Computed values

At the PBEsol level, interstitial N at the coincidence interface of Si-terminated CoSi2(111) with β-Si3N4(0001) (interfacial solute density of one atom per 0.49 nm², 4:1 surface cells in coincidence at 0°, Si3N4 side strained by -1.2% and -1.2%) (remark: the same calculation in r2SCAN missed its lab check; an idealized interface, with no sites tried inside the Si3N4; the fracture surfaces are metastable) shows a Rice-Wang embrittlement energy per solute atom, signed negative for embrittlers and positive for cohesion enhancers, solute ending up on the CoSi2 fracture surface of 0.63 eV.
At the r2SCAN level, an Al-for-Zn substitution neighboring a Zn-site vacancy (Al_Zn–V_Zn) in B4 ZnO (charge -1, atom: O with 1 Al at 1.73 Å and 2 Zn at 1.93 to 1.94 Å, 1.7 Å from the defect) shows a ground-state Bader charge of O of -1.43 e and a change in O Bader charge relative to the perfect crystal of -0.16 e.
According to ωB97X-D3(BJ), gaseous NbOCl⁻ (quartet, anion of: chlorooxoniobium) has a zero-point vibrational energy (ZPVE) of 0.086 eV.
At the HISS level, an As-for-Si substitution (As_Si) in beta-Si3N4 (total magnetization (μB): 1 for q = 0, 0 for q = -1, metastable minimum for q = 0) (remark: it has rearranged away from the named sites; one charge is never the lowest (negative U); from an extrapolated curve; such barriers missed their lab check, and real ones can be far lower) shows a classical barrier to hole trapping by the defect in charge state -1, from configuration-coordinate curves of 0.48 eV.
At the LAK on r2SCAN geometries level, an O atom (neighbours Zn at 1.89 Å (which has 3 O), Zn at 1.95 Å (4 O), Zn at 1.99 Å (4 O), Zn at 2.19 Å (4 O); 2.89 Å from the defect) at an O vacancy holding one H (charge 0; as H on metal; the missing O was bonded to 4 Zn; nearest metals Zn at 1.5 Å, Zn at 2.3 Å, Zn at 2.9 Å, Zn at 3.1 Å and Zn at 3.2 Å) in amorphous multicomponent oxide with In, Ga and Zn cations in a mole ratio of 1:1:4 (remark: not checked against measurements; a learned potential made the glass; it may ionize in a larger cell; this form is never the stable one in HSE06) shows a ¹⁷O isotropic hyperfine coupling constant of -47.0 MHz, a ¹⁷O hyperfine tensor eigenvalue closest to zero of -38.9 MHz, a ¹⁷O HFC tensor principal value of intermediate magnitude of -39.4 MHz and a ¹⁷O hyperfine coupling A_zz (largest-magnitude principal value) of -62.9 MHz.
According to HSE06 (partly with r2SCAN force constants) + T-matrix and Boltzmann transport, a P-for-O substitution (P_O) in cubic In2O3 (1E20 defects/cm3 of charge +5, P shifted off its lattice site (interstitial-like, adjacent vacancy), phonon scattering by carriers not included) (remark: the same calculation in r2SCAN missed its lab check on dopants that give free carriers; the defect's scattering is probably a little low; rough, as an atom is too loosely held to be harmonic) has an average inverse relaxation time for phonon-defect scattering at 0.5 THz of 2.6 ns⁻¹, an average inverse relaxation time for phonon-defect scattering at 1 THz of 240 ns⁻¹, an average inverse relaxation time for phonon-defect scattering at 1.5 THz of 240 ns⁻¹, an average inverse relaxation time for phonon-defect scattering at 2 THz of 150 ns⁻¹, an average inverse relaxation time for phonon-defect scattering at 3 THz of 210 ns⁻¹ and an average inverse relaxation time for phonon-defect scattering at 4 THz of 180 ns⁻¹.
According to ωB97X-V, the product adduct in the gas-phase ligand-exchange reaction of MoOCl4 with AlH3 to give MoH(O)Cl3 and AlH2Cl (singlet spin state) has a Mo–Cl distance (bond broken in the reaction) of 4.28 Å, a Mo-Cl Mayer bond order (bond broken by the reaction) of 0.00, an Al–H distance (bond broken in the reaction) of 4.68 Å, an Al-H Mayer bond order (bond broken by the reaction) of 0.00, a d(Mo–H) for the bond formed by the reaction of 1.63 Å and a bond order (Mayer) of the Mo–H bond formed on going from reactants to products of 0.86.
According to r2SCAN, oxygen vacancy near the a-SiO2/a-InGaZnO4 interface (at a depth of 2.2 Å in amorphous InGaZnO4 from interface 2) (remark: one site in one model; one charge is only metastable; the glass itself may hold the carrier; the defect moves or rebonds away from this site; an unsure charge correction; a lower structure may be missing; the same calculation in HSE06 missed its lab check) has a (+2/+1) charge transition level above the VBM of amorphous InGaZnO4 of 2.16 eV and a (+2/0) charge transition level above the VBM of amorphous InGaZnO4 of 1.66 eV.